Simulation summary

A niobium atom occupying a silicon lattice site (NbSi) in β-Si3N4 (charge -1, spin 1, about Cs symmetry, nucleus: Si with 4 N at 1.69 to 1.75 Å, 3.34 Å from the atom with the most spin, mean of 2 alike) was studied in r²SCAN on HSE06 geometries (remark: the isotropic part lacks core polarization), where its isotropic ²⁹Si hyperfine coupling a equals -20.1 MHz and its axial ²⁹Si hyperfine coupling b (A∥ = a + 2b) equals -0.79 MHz.